DFT results

[r2SCAN] Hg2CdZnS4 (space group I-42m), at 300 K: a-axis lattice thermal conductivity = 1.4 W m⁻¹ K⁻¹, lattice thermal conductivity along the b axis = 1.4 W m⁻¹ K⁻¹, lattice part of the thermal conductivity along c = 0.73 W m⁻¹ K⁻¹
[r2SCAN] ZnCaSrP2 (space group Cmc2_1, #36), calculated at 600 K: a-axis lattice thermal conductivity = 2.1 W m⁻¹ K⁻¹, lattice thermal conductivity along the b axis = 0.61 W m⁻¹ K⁻¹, lattice part of the thermal conductivity along c = 1.0 W m⁻¹ K⁻¹
[r2SCAN+U] CrSrF4 (space group I4/mcm, #140), calculated at 300 K: lattice heat conductivity = 3.9 W m⁻¹ K⁻¹, κL (isotopically pure) = 3.9 W m⁻¹ K⁻¹, κ_lat (grain size 100 nm) = 2.8 W m⁻¹ K⁻¹, thermal diffusivity due to phonons = 1.6 mm²/s, volumetric heat capacity at constant volume = 2.47 MJ/(m³ K), heat-capacity-weighted relative anharmonic linewidth (% of phonon frequency) = 3.2
[r2SCAN+U] TaFeSr2O6 (space group P2_1/c, #14), calculated at 600 K: a-axis lattice thermal conductivity = 2.1 W m⁻¹ K⁻¹, lattice thermal conductivity along the b axis = 2.2 W m⁻¹ K⁻¹, lattice part of the thermal conductivity along c = 1.9 W m⁻¹ K⁻¹
[r2SCAN] SrTaO2N (space group Cc), at 600 K: lattice heat conductivity = 2.7 W m⁻¹ K⁻¹, κL (isotopically pure) = 2.7 W m⁻¹ K⁻¹, κ_lat (grain size 100 nm) = 2.5 W m⁻¹ K⁻¹, thermal diffusivity due to phonons = 0.92 mm²/s, volumetric heat capacity at constant volume = 2.94 MJ/(m³ K), heat-capacity-weighted relative anharmonic linewidth (% of phonon frequency) = 5.6
[r2SCAN] C54 titanium disilicide (space group Fddd, #70), calculated at 600 K (remark: metallic, and in good metals electrons carry most of the heat; by r2SCAN, their part is 66 W/(m K) at 300 K; the lattice part leaves out scattering by electrons, so may be too high): lattice heat conductivity = 14 W m⁻¹ K⁻¹, κL (isotopically pure) = 14 W m⁻¹ K⁻¹, κ_lat (grain size 100 nm) = 10 W m⁻¹ K⁻¹, thermal diffusivity due to phonons = 4.8 mm²/s, volumetric heat capacity at constant volume = 2.85 MJ/(m³ K), heat-capacity-weighted relative anharmonic linewidth (% of phonon frequency) = 0.84
[r2SCAN+U] NiGaB2O6 (space group P-1, #2), calculated at 300 K: lattice heat conductivity = 14 W m⁻¹ K⁻¹, κL (isotopically pure) = 14 W m⁻¹ K⁻¹, κ_lat (grain size 100 nm) = 9.2 W m⁻¹ K⁻¹, thermal diffusivity due to phonons = 4.5 mm²/s, volumetric heat capacity at constant volume = 2.98 MJ/(m³ K), heat-capacity-weighted relative anharmonic linewidth (% of phonon frequency) = 1.2
[r2SCAN] Ga2AlN3 (space group Imm2), at 300 K: lattice heat conductivity = 130 W m⁻¹ K⁻¹, κL (isotopically pure) = 140 W m⁻¹ K⁻¹, κ_lat (grain size 100 nm) = 36 W m⁻¹ K⁻¹, thermal diffusivity due to phonons = 51 mm²/s, volumetric heat capacity at constant volume = 2.50 MJ/(m³ K), heat-capacity-weighted relative anharmonic linewidth (% of phonon frequency) = 0.33
[r2SCAN+rVV10] MoWTe2Se2 (space group P-6m2, #187), calculated at 600 K: lattice heat conductivity = 11 W m⁻¹ K⁻¹, κL (isotopically pure) = 11 W m⁻¹ K⁻¹, κ_lat (grain size 100 nm) = 6.9 W m⁻¹ K⁻¹, thermal diffusivity due to phonons = 6.1 mm²/s, volumetric heat capacity at constant volume = 1.77 MJ/(m³ K), heat-capacity-weighted relative anharmonic linewidth (% of phonon frequency) = 0.75
[r2SCAN] β-magnesium sulphate, calculated at 600 K: a-axis lattice thermal conductivity = 2.6 W m⁻¹ K⁻¹, lattice thermal conductivity along the b axis = 3.0 W m⁻¹ K⁻¹, lattice part of the thermal conductivity along c = 2.9 W m⁻¹ K⁻¹
[r2SCAN] GaCaB3O7 (space group Cmme, #67), calculated at 300 K: lattice heat conductivity = 8.1 W m⁻¹ K⁻¹, κL (isotopically pure) = 8.2 W m⁻¹ K⁻¹, κ_lat (grain size 100 nm) = 5.9 W m⁻¹ K⁻¹, thermal diffusivity due to phonons = 3.0 mm²/s, volumetric heat capacity at constant volume = 2.70 MJ/(m³ K), heat-capacity-weighted relative anharmonic linewidth (% of phonon frequency) = 1.8
[r2SCAN] GaCa3P3 (space group Cmce, #64), calculated at 600 K: a-axis lattice thermal conductivity = 1.5 W m⁻¹ K⁻¹, lattice thermal conductivity along the b axis = 1.5 W m⁻¹ K⁻¹, lattice part of the thermal conductivity along c = 1.7 W m⁻¹ K⁻¹